According to r²SCAN, La8Sc8SbAsSe20Br2 [P1] has a calculated band gap of 1.26 eV.
According to HSE, hexagonal Ga2ZrSe4 [P-6m2, hexagonal] has an energy of formation of -0.92 eV per atom.
At the r2SCAN+rVV10 level, triclinic K7Ga9S16 [P1, triclinic] shows a shear modulus of 17 GPa and a Young's modulus of 43 GPa.
At the DFT-LDA level, monoclinic CsHf2Te3Se(001) [P2_1/m, monoclinic] shows a surface energy of 0.19 J/m².